Computed values

- TaVRh2 [P4/mmm]: AM05 density of states within about 0.4 eV of the Fermi level 0.970 states/eV per atom, energy of mixing from VRh and TaRh in the P4/mmm structure -0.292 meV/atom
- TiTa₂AlC₂ (titanium tantalum aluminum carbide) [#194]: DFT-PBEsol density of states within about 0.4 eV of the Fermi level 0.280 states/eV per atom